Calculated properties

Formula; System; Method; Remark; Bulk-referenced electron affinity (average of the two surfaces) [eV]
a free-standing (010) film of 6 cation layers cut from polar orthorhombic (Pca21) HfO2; polar axis c, with 2 H2O taken up on each face per 26 Å² cell; one-shot HSE06 on r2SCAN+rVV10 orbitals and geometries; "not checked against measurements; sensitive to the arrangement of H; the k-mesh can miss a band edge"; 1.75
a free-standing (-111) film of 2 cation layers cut from monoclinic (P21/c) Hf0.5Zr0.5O2; Hf and Zr in alternate planes, with 4 H2O taken up on each face per 44 Å² cell; r2SCAN+rVV10; "not checked against measurements; some molecules are loosely bound and turn easily; sensitive to the arrangement of H; the k-mesh can miss a band edge"; 1.18
polar o-phase (Pca21) ZrO₂ (110) film with 8 layers of metal ions and vacuum on both sides; c-axis polarization, 1 H₂O added to each side of the slab, in-plane cell area 37 Å²; r2SCAN+rVV10; "not checked against measurements; sensitive to the arrangement of H; the k-mesh can miss a band edge"; 1.99